Calculated properties

1. GeH3Cl in Cmc21, on the lattice of SiH3Cl: DD-RSH-CAM computed band gap 8.31 eV
2. ε-FeSi in P213, +1.5% uniaxial strain along [110]: DFT-r2SCAN computed band gap 0.30 eV; vs experiment: unstrained FeSi (B20 (ε), P213): band gap = 0.05 eV
3. Ag₂ClI in P3m1, no. 156, uniaxially strained by +1% along [11-20]: DFT-PBEsol computed band gap 0.80 eV
4. NiPt₂Si in Fmmm, no. 69: DFT-PBEsol computed band gap 0.00 eV
5. V₄W in I4/m, no. 87: PBEsol+DMFT computed band gap 0.00 eV
6. GaGd₄Hg₂Pt in Pmmm, no. 47, uniaxially strained by -2.25% along [010]: DFT-PBEsol computed band gap 0.00 eV
7. BiI₆InK₂ in R3, no. 146: revM06 computed band gap 3.31 eV
8. Pt₂Se₁₀Sn₃ in P-3m1, no. 164, +2% isotropic strain within the (0001) plane: r²SCAN+D3(BJ) computed band gap 0.00 eV